Sc3Pd2Ni (space group P4/mmm) (-1% uniaxial strain along [110]) was studied in DFT-PBEsol, where its density of states within about 0.2 eV of the Fermi level equals 0.626 states/eV per atom, its energy relative to the unstrained cell equals 0.494 meV/atom and its uniaxial stress, positive in tension equals -1.182 GPa.
Within DFT-PBEsol, Sc₂MoB₆ (scandium molybdenum boride) (space group P6/mmm) is found to have an elastic constant C33 of 401.2 GPa, an elastic constant C44 of 245.8 GPa, a Poisson's ratio (Hill average) of 0.134, a longitudinal speed of sound in a polycrystal of 10.48 km/s, a transverse speed of sound in a polycrystal of 6.814 km/s and an elastic Debye temperature of 1064 K.